First-principles data

[r2SCAN] tetragonal Co5NiPt2 in P4/mmm, #123: density = 12.76 g/cm³, energy above competing phases = 34 meV/atom, cohesive energy = 5.03 eV/atom, states at Fermi level = 0.90 per eV per atom
[r2SCAN] orthorhombic Sc2AlGe2 in Immm, #71: density = 4.72 g/cm³, energy above competing phases = 24 meV/atom, cohesive energy = 4.60 eV/atom, states at Fermi level = 0.47 per eV per atom